Computed values

1. CdIn2HfO6 (space group P-6m2): GGA-PBEsol mean density of states in a window of roughly ±0.2 eV centred on E<sub>F</sub> 0.107 states/eV per atom
2. tetragonal Ta<sub>3</sub>TiVC<sub>5</sub> (space group I4mm, no. 107), +1.5% strain applied along the [001] axis: GGA-PBE mean density of states in a window of roughly ±0.2 eV centred on E<sub>F</sub> 0.418 states/eV per atom, energy difference ΔE with respect to the unstrained lattice 4.337 meV per atom, applied uniaxial stress (σ > 0 for tension) 8.496 GPa
3. ScTa (space group P4/mmm): AM05 mean density of states in a window of roughly ±0.2 eV centred on E<sub>F</sub> 1.189 states/eV per atom
4. orthorhombic PtPdSn<sub>8</sub> (space group C222, no. 21), +2% strain applied along the [100] axis: WC mean density of states in a window of roughly ±0.2 eV centred on E<sub>F</sub> 0.339 states/eV per atom
5. rhombohedral Zr<sub>2</sub>Ti<sub>3</sub>N<sub>5</sub> (space group R-3m, no. 166): GGA-PBEsol mean density of states in a window of roughly ±0.2 eV centred on E<sub>F</sub> 0.373 states/eV per atom
6. η2-AlCu (space group C2/m), started as P-1: GGA-PBE mean density of states in a window of roughly ±0.2 eV centred on E<sub>F</sub> 0.224 states/eV per atom
7. rhombohedral Ga<sub>2</sub>Se<sub>2</sub>Te (space group R-3m, no. 166): r²SCAN+rVV10 mean density of states in a window of roughly ±0.2 eV centred on E<sub>F</sub> 0.267 states/eV per atom
8. BiSbTe3 (space group Cm): DFT-LDA (remark: doubtful) mean density of states in a window of roughly ±0.2 eV centred on E<sub>F</sub> 0.062 states/eV per atom